V_O + 2H defect close to the orthorhombic Hf₀.₅Zr₀.₅O₂(100)/amorphous Al₂O₃ interface, 0.7 Å into the a-Al₂O₃ from interface 1 by TASK (remark: one site in one model; shallow levels aren't counted; the passivant doesn't stay bonded at the defect) → equilibrium defect charge state for EF at the orthorhombic Hf₀.₅Zr₀.₅O₂ VBM 4 e, stable charge state with the Fermi level at the CBM of orthorhombic Hf₀.₅Zr₀.₅O₂ 0.00 e